1. amorphous Y2Si2O7, reaction Si-O + HF → Si-F + H-O of one molecule with one Si-O bond, at one 1.61 Å bond picked for a low transition state, with the attacked Si bonded to 4 O, and the leaving O to 1 Si and 2 Y at angles of 88° and 141° to the bond, before the molecule comes: r2SCAN+rVV10 (remark: a learned potential made the glass) Bader charge of the attacked Si 3.22 e, Bader charge of the leaving O -1.56 e
2. Si4O5N2 glass, reaction Si-N + H2 → Si-H + H-N of one molecule with one Si-N bond, at one 1.71 Å bond picked as typical, with the attacked Si bonded to 1 O and 3 N, and the leaving N to 3 Si at angles of 113° and 119° to the bond, before the molecule comes: r2SCAN+rVV10 (remark: a learned potential made the glass) Bader charge of the attacked Si 3.13 e, Bader charge of the leaving N -2.32 e
3. a-SiOₓ (x = 1.5, Si44O66 model), reaction Si-O + NH3 → Si-NH2 + H-O of one molecule with one Si-O bond, at one 1.62 Å bond picked as typical, with the attacked Si bonded to 3 O and 1 Si, and the leaving O to 2 Si at an angle of 150° to the bond, at the transition state: r2SCAN+rVV10 (remark: the glass is a bond-switching model) Bader charge of the attacked Si 2.50 e, Bader charge of the leaving O -1.50 e, Bader charge of the molecule's N -1.56 e, Bader charge of the transferred H 0.62 e
4. porous organosilicate glass (SiCOH) with two methyl groups to three Si (modelled as Si27C18O45H54), reaction Si-CH3 + HBr → Si-Br + CH4 of one molecule with one Si-CH3 bond, at one 1.84 Å bond picked as typical, with the attacked Si bonded to 3 O and 1 C, and the leaving C to 3 H and 1 Si at angles of 110°, 111° and 112° to the bond, with the molecule beside it, before it reacts: r2SCAN+rVV10 (remark: the glass is a bond-switching model) Bader charge of the attacked Si 3.16 e, Bader charge of the leaving C -0.77 e, Bader charge of the molecule's Br -0.24 e, Bader charge of the transferred H 0.22 e
5. silicon oxycarbide (amorphous, 9 at% C, 0 at% H, model formula Si42C10O64), reaction Si-O + H2S → Si-SH + H-O of one molecule with one Si-O bond, transition state for attack on a representative 1.63 Å Si–O bond, attacked Si coordinated by 4 O, leaving O by 2 Si at 134° to that bond: r2SCAN+rVV10 (remark: the glass is a bond-switching model) Bader charge of the attacked Si 3.13 e, Bader charge of the leaving O -1.52 e, Bader charge of the molecule's S -0.49 e, Bader charge of the transferred H 0.51 e
6. La2Si2O7 glass, reaction Si-O + H2S → Si-SH + H-O of one molecule with one Si-O bond, product structure from scission of a representative 1.66 Å bond in a 118° Si–O–Si bridge, target Si originally bound to 4 O, departing O to 2 Si: r2SCAN+rVV10 (remark: a learned potential made the glass; other bonds change too) Bader charge of the attacked Si 3.09 e, Bader charge of the leaving O -1.47 e, Bader charge of the molecule's S -0.67 e, Bader charge of the transferred H 0.62 e
7. amorphous Si36O75H6 cell representing SiO2 with one OH per six silicon atoms, reaction Si-OH + H2S → Si-SH + H2O of one molecule with one Si-OH bond, at one 1.61 Å bond picked for a low transition state, with the attacked Si bonded to 4 O, and the leaving O to 1 H and 1 Si at an angle of 125° to the bond, in the product: r2SCAN+rVV10 (remark: the glass is a bond-switching model) Bader charge of the attacked Si 3.14 e, Bader charge of the molecule's S -0.67 e
8. amorphous SiO2 of ordinary density, built by bond switching, reaction Si-O + HCl → Si-Cl + H-O of one molecule with one Si-O bond, at one 1.61 Å bond picked as typical, with the attacked Si bonded to 4 O, and the leaving O to 2 Si at an angle of 146° to the bond, in the product: r2SCAN+rVV10 (remark: the glass is a bond-switching model; the attacked bond doesn't fully break) Bader charge of the attacked Si 3.20 e, Bader charge of the leaving O -1.47 e, Bader charge of the molecule's Cl -0.74 e, Bader charge of the transferred H 0.66 e